Ba2ScGaO4F2 (I4/mmm) by LDA => mean electronic dielectric constant ε∞ 4.128, directionally averaged long-wavelength refractive index 2.032, refractive index difference ne − no -0.074
LaY2AlO6 (R3) by PBEsol => mean electronic dielectric constant ε∞ 4.316, directionally averaged long-wavelength refractive index 2.078
cadmium indium selenide (P-42m) by PBEsol (remark: doubtful) => mean electronic dielectric constant ε∞ 8.173, directionally averaged long-wavelength refractive index 2.859
In2GaP3 (Cmc21) by PBE (remark: doubtful) => mean electronic dielectric constant ε∞ 11.15, directionally averaged long-wavelength refractive index 3.339
GeSiN2O (Cm) by PBE => mean electronic dielectric constant ε∞ 3.734, directionally averaged long-wavelength refractive index 1.932
YScO3 (R-3) by PBEsol => mean electronic dielectric constant ε∞ 4.518, directionally averaged long-wavelength refractive index 2.126, refractive index difference ne − no -0.072
Al6As4BiSb (C222) by PBEsol (remark: doubtful) => mean electronic dielectric constant ε∞ 11.32
ordered Hf0.5Ti0.5O2 (P2/c) by PBEsol => mean electronic dielectric constant ε∞ 5.257, directionally averaged long-wavelength refractive index 2.293; vs measured: Hf0.5Ti0.5O2 (orthorhombic, Pbcn): refractive index 2.08 (film, at 550 nm, as deposited, XPS Hf:Ti 0.48:0.52)
cubic BZO by PBE => mean electronic dielectric constant ε∞ 4.875, directionally averaged long-wavelength refractive index 2.208, refractive index difference ne − no 0.000; vs measured: electronic permittivity 4
ordered AlAs0.25P0.75 (P-43m) by PBEsol (remark: doubtful) => mean electronic dielectric constant ε∞ 8.629, directionally averaged long-wavelength refractive index 2.937
Ga4ScAlN6 (Cm) by PBE => mean electronic dielectric constant ε∞ 5.942, directionally averaged long-wavelength refractive index 2.438
BaPbTi2O6 (I4mm) by PBEsol => mean electronic dielectric constant ε∞ 6.730, directionally averaged long-wavelength refractive index 2.594